DFT results

Al$_2$NP (P3m1), (11-20)-oriented surface, 10.5 Å thick by HSE06 → ionization potential 5.44 eV
Ga$_3$AsSb$_2$ (Imm2), (100)-oriented surface, 8.4 Å thick by WC → ionization potential 4.61 eV